DFT results

When Th$_{2}$NBiO (No. 156) is calculated with LDA, the formation enthalpy is -2.23 eV atom⁻¹.
When InAg$_{2}$PdCo (No. 156) is calculated with r2SCAN+rVV10, the magnetization M is 0.42 μB per atom.
When PbBr$_{3}$ (No. 12) ([100], [010] shear strain component = +3.38%) is calculated with rVV10, the frequency of the lowest Γ-point optical mode (negative values denote imaginary frequencies) is 25.77 1/cm.
We ran r²SCAN on TaRuNiCu (Pmmm) (-0.8% biaxial strain in the (001) plane) and found that its longest Cu bond length in the first coordination shell is 2.746 angstrom and its strain perpendicular to the (001) plane is 0.767 %.
When SnZnMg$_{6}$ (No. 38) is calculated with r²SCAN, the mean atomic volume is 21.4 Å³ per atom.
We ran GGA-PBEsol on Zn$_{6}$Au$_{2}$CuNb$_{3}$ (No. 65) (uniaxial strain ∥ [010]: -1.2%) and found that its DOS near E$_{F}$ (about ±0.4 eV) is 0.406 states/eV per atom, its E$_{strained}$ − E$_{unstrained}$ is 0.535 meV/atom and its axial stress under uniaxial loading (tensile positive) is -0.968 GPa.
We ran HSE on AlLi$_{5}$O$_{4}$ (No. 10) and found that its formation enthalpy is -2.22 eV atom⁻¹.
We ran r²SCAN on MoMgF$_{6}$ (No. 148) (remark: doubtful: it relaxed to a cell whose proportions differ from the given one's by over 8%) and found that its formation enthalpy is -3.13 eV atom⁻¹.
When Pt$_{2}$S$_{3}$Te (No. 156) ((0001) in-plane biaxial strain of +1.5%) is calculated with rVV10 (remark: without LO-TO splitting), the highest optical phonon frequency at Γ is 297 1/cm.
When AlMgTlCl$_{6}$ (No. 149) is calculated with GGA-PBEsol, the mean atomic volume is 26.7 Å³ per atom.
We ran r²SCAN on TiZnO$_{3}$ (No. 62) and found that its ρ is 5.403 g cm⁻³, its average nearest-neighbor distance is 1.967 angstrom, its lattice parameter a is 5.197 angstrom, its cell parameter along the b axis is 7.491 angstrom, its lattice parameter c is 5.091 angstrom and its Ti-site bond length averaged over the 6 nearest neighbours is 1.963 angstrom. Measurements on TiZnO3 (R-3) find a density of 5.12 g/cm³ (298 K).
When Sn$_{2}$TlMn$_{3}$Ti$_{6}$ (No. 65) is calculated with GGA-PBEsol, the frequency of the lowest Γ-point optical mode (negative values denote imaginary frequencies) is 72.65 1/cm.